Calculated properties

Sn₂GeSi₉ (Cm, #8) / WC (remark: doubtful: it includes the strain energy of another functional's geometry) / ΔE_mix vs. R3m GeSi₃ and R3m SnSi₃: 0.028 meV per atom